Calculated properties

We ran DFT-r2SCAN on a Zn atom (bonded to 4 O; 3.87 Å from the defect) at an O vacancy (charge 0; the missing O was bonded to 2 In and 1 Zn; nearest metals In at 2.0 Å, In at 2.1 Å, Zn at 2.6 Å, Zn at 2.8 Å and Zn at 3.4 Å) in amorphous In-Zn-O with In:Zn = 1:3 (remark: such values missed their lab check; a learned potential made the glass; it may ionize in a larger cell) and found that its C_Q(⁶⁷Zn) is -37.1 MHz and its electric-field-gradient (EFG) asymmetry η is 0.63.
We ran HSE06 on r2SCAN geometries on a Zn atom (bonded to 4 O; 2.63 Å from the defect) at interstitial H (charge -1; as H on metal; nearest metals Ga at 1.6 Å, Ga at 2.5 Å, Zn at 2.6 Å, Ga at 2.9 Å and Ga at 3.1 Å) in amorphous Ga-Zn-O with Ga:Zn = 2:1 (remark: such values missed their lab check; a learned potential made the glass; usually not the lowest form at this charge) and found that its C_Q(⁶⁷Zn) is 11.5 MHz.
We ran HSE06 on r2SCAN geometries on a Zn atom (bonded to 4 O; 1.99 Å from the defect) at an O vacancy (charge +2; the missing O was bonded to 1 Ga and 3 Zn; nearest metals Zn at 2.0 Å, Zn at 2.4 Å, Zn at 2.6 Å, Ga at 2.6 Å and Zn at 3.0 Å) in amorphous Ga-Zn oxide (Ga:Zn = 1:5) (remark: such values missed their lab check; a learned potential made the glass) and found that its C_Q(⁶⁷Zn) is -12.9 MHz.
We ran HSE06 on r2SCAN geometries on a Zn atom (bonded to 4 O at 1.89 to 1.99 Å) in amorphous oxide with a metal composition of In:Ga:Zn = 10:1:1 (melt-quench model no. 7, without defects) (remark: such values missed their lab check; a learned potential made the glass) and found that its C_Q(⁶⁷Zn) is 30.8 MHz.